Computed values

| crystal | case | theory | remark | result |
|---|---|---|---|---|
| a Si dangling bond (backed by two O and one Si) near the interface of SiO2 on Si(111) | 1.4 Å into the amorphous SiO2 from interface 1, total charge 0, reaction: Si-H + HF → Si-F + H2 | HSE06 + transition-state theory with a kT/h prefactor | one path at one site in one model; an end point may not be fully relaxed; not checked against measurements | log10 kf (kf in s⁻¹, ZPE-corrected) at 125 °C 1.0; log10 kf (kf in s⁻¹, ZPE-corrected) at 400 °C 6.1 |
| Si-I | Au–B complex (Au_{Si}–B_{Si}), net magnetization 2 μB (q = 0), 3 μB (q = -1) | DD-r2SCAN | the spin is unsure; the pair isn't bound at some charges; such values missed their lab check | vertical emission energy for radiative capture of an electron by the defect in charge state 0 0.52 eV; vertical photoionisation energy for electron release from charge state -1 0.69 eV; vertical optical emission energy, defect to valence band, charge -1 before capture 0.46 eV; E_abs for hole photoemission to the valence band from q = 0 (vertical) 0.63 eV |